ordered Ta₀.₅Nb₀.₅W₃ in Imm2, (010)-oriented surface, 4.5-Å-thick slab by r2SCAN -> calculated bandgap 0.00 eV
LaAu₃In₄ in P4/mmm, Pt_{Au} center (5-fold site), 1/12 substitution by MS1 (remark: doubtful: it includes the strain energy of another functional's geometry) -> ΔE_sub -0.28 eV
Ni₃GeSe₄ in I4̄2m, Seᵢ⁰ center, relative to the pure elements, supercell of 32 atoms by r2SCAN (remark: doubtful: the cells may differ in a second way, such as a distortion that only some of them made, so their differences needn't come from the stated change) -> defect formation energy 0.94 eV
Yb₂CN₂O₂ in P3̄m1, Se_{N} center, 1/8 substitution by rVV10 (remark: doubtful: it includes the strain energy of another functional's geometry) -> ΔE_sub 5.55 eV
YZnSn₂, (100)-oriented slab, thickness ~9 Å, Ge replacing the outermost Sn atoms by PBEsol -> work function 3.91 eV
Cu₃SbSe₄ in I4̄2m, Na_{Sb} center, 1/4 substitution by HSE06 (remark: doubtful: this method may have relaxed the cell to another structure than the given one) -> ΔE_sub 0.91 eV
NiSe₂V₂O₁₀ in P1̄, v_{V}⁰ center, 30-atom supercell by r2SCAN -> average outward displacement of the defect's nearest neighbors 0.221 Å, maximum host-atom displacement 0.490 Å
Pb₂CdSeTe₂ in C2/m by PBEsol -> enthalpy of formation -0.37 eV/atom